DFT results

Task: estimate the GGA-PBE result for marcasite FeS2 (Pnnm).
Answer: effective mass of electrons 1.48 mₑ